Calculated properties

Calculations on the (010) surface of CuInGa3 (P21/m) (3.9 Å film) with PBEsol yield a surface energy per unit area of 0.8 J/m^2.

Calculations on a (100) slab of Ag₃Cu (P4/nmm) (7.1 Å thin film) with EAM (force field) yield a surface energy per unit area of 1.1 J/m^2.

With r²SCAN, we obtain for a (100) slab of Cu₈Si (I4/mmm) (7.5 Å thin film) a surface energy per unit area of 1.7 J/m^2.

With HSE06, we obtain for a (101̄0) slab of Au₂Cu₃In (P6̄2m) (12.7 Å thin film) (remark: doubtful: it includes the strain energy of another functional's geometry) a surface energy per unit area of 1.1 J/m^2.

With BEEF-vdW, we obtain for a (001) slab of anti-PbCl2-type Rb₂Te (10.9 Å thin film) (remark: doubtful: it includes the strain energy of another functional's geometry) a surface energy per unit area of 0.2 J/m^2.

Calculations on a (100) slab of BaLaBi (I4/mmm) (9.9 Å thin film) with r²SCAN+D4+SOC (remark: doubtful: it includes the strain energy of another functional's geometry) yield a surface energy per unit area of 0.6 J/m^2.

With HISS, we obtain for the (10-10) surface of In2PSb (P-3m1) (3.4 Å film) (remark: doubtful: it includes the strain energy of another functional's geometry) a surface energy per unit area of 0.5 J/m^2.

With r²SCAN, we obtain for a (0001) slab of RuNi₂Cu₂ (R3̄m) (10.2 Å thin film) a surface energy per unit area of 1.5 J/m^2.

Calculations on a (311) slab of damiaoite (PtIn₂) (5.8 Å thin film) with r²SCAN yield a surface energy per unit area of 1.2 J/m^2.

Calculations on a (110) slab of ZrTa₂NbN₄ (P4mm) (11.0 Å thin film) with PET-MAD-S 1.6 (machine-learned potential) yield a surface energy per unit area of 1.1 J/m^2.

Calculations on a (100) slab of ZrSbSe (Immm) (5.6 Å thin film) with PET-OMAD-S (machine-learned potential) yield a surface energy per unit area of 1.0 J/m^2.

Calculations on the (010) surface of Ni5Si2 (Cccm) (11.0 Å film) with HSE03 (remark: doubtful: it includes the strain energy of another functional's geometry) yield a surface energy per unit area of 2.1 J/m^2.

Calculations on a (100) slab of CuGaAl (P4/nmm) (10.2 Å thin film) with PBEsol yield a surface energy per unit area of 1.3 J/m^2.

Calculations on the (11-20) surface of TiAuAl (P63/mmc) (4.4 Å film) with PBEsol yield a surface energy per unit area of 1.6 J/m^2.

With HSE06, we obtain for a (110) slab of FePt₄Pd (P4/mmm) (7.7 Å thin film) (remark: doubtful: it includes the strain energy of another functional's geometry) a surface energy per unit area of 1.9 J/m^2.

Calculations on a (010) slab of baddeleyite-type TiO₂ (7.3 Å thin film) with LDA (remark: doubtful: it includes the strain energy of another functional's geometry) yield a surface energy per unit area of 2.3 J/m^2. Measurements on TiO2 (rutile, P42/mnm) find a mean surface energy of 2.2 J/m² (calorimetry).

With r²SCAN, we obtain for a (001) slab of Pd₂Ni (I4/mmm) (10.9 Å thin film) (remark: doubtful: it includes the strain energy of another functional's geometry) a surface energy per unit area of 1.6 J/m^2.

Calculations on a (001) slab of NaHg (Cmcm) (10.3 Å thin film) with LDA (remark: doubtful: it includes the strain energy of another functional's geometry) yield a surface energy per unit area of 0.4 J/m^2.

Calculations on a (110) slab of Ga₂NP (Pmc2₁) (12.1 Å thin film) with HSE06 yield a surface energy per unit area of 0.7 J/m^2.

Calculations on a (100) slab of Ta₄Cr (I4/m) (3.6 Å thin film) with SCAN+rVV10 (remark: doubtful: it includes the strain energy of another functional's geometry) yield a surface energy per unit area of 2.7 J/m^2.

With TM, we obtain for a (101̄0) slab of Fr₃OI (P6₃/mmc) (7.0 Å thin film) (remark: doubtful: it includes the strain energy of another functional's geometry) a surface energy per unit area of 0.1 J/m^2.

Calculations on a (112̄0) slab of CsYbS₂ (R3̄m) (5.9 Å thin film) with HSE12s (remark: doubtful: it includes the strain energy of another functional's geometry) yield a surface energy per unit area of 0.6 J/m^2.

Calculations on a (010) slab of TiMoTaC₃ (C2/m) (4.6 Å thin film) with MS-PBEl (remark: doubtful: it includes the strain energy of another functional's geometry) yield a surface energy per unit area of 3.3 J/m^2.

Calculations on a (100) slab of CaLa₂Ru (C2/m) (12.6 Å thin film) with r²SCAN+SOC (remark: doubtful: it includes the strain energy of another functional's geometry) yield a surface energy per unit area of 0.4 J/m^2.

With HSE06, we obtain for the (100) surface of UCu2Si2 (I4/mmm) (3.9 Å film) (remark: doubtful: it includes the strain energy of another functional's geometry) a surface energy per unit area of 1.7 J/m^2.

With PBEsol, we obtain for a (001) slab of K₂NiF₄ (I4/mmm) (6.5 Å thin film) (remark: not the ground state) a surface energy per unit area of 0.2 J/m^2.

Calculations on a (101̄0) slab of GdPdTl (P6̄2m) (13.3 Å thin film) with PBEsol yield a surface energy per unit area of 1.3 J/m^2.

With MACE-MPA-0 (machine-learned potential), we obtain for a (112̄0) slab of Ru₇Co (P6̄m2) (6.7 Å thin film) a surface energy per unit area of 3.0 J/m^2.

With SG4, we obtain for the (11-20) surface of LaZnPS (R-3m) (10.8 Å film) (remark: doubtful: it includes the strain energy of another functional's geometry) a surface energy per unit area of 0.6 J/m^2.

Calculations on a (100) slab of Mg₄NiO₅ (C2/m) (17.1 Å thin film) with vdW-DF-cx (remark: doubtful: it includes the strain energy of another functional's geometry) yield a surface energy per unit area of 3.5 J/m^2.

With PBEsol, we obtain for a (100) slab of CoGe₂ (C2/m) (14.4 Å thin film) a surface energy per unit area of 1.2 J/m^2.

With EAM (force field), we obtain for a (100) slab of Ta₃Mo₅ (I4/mmm) (11.2 Å thin film) a surface energy per unit area of 2.2 J/m^2.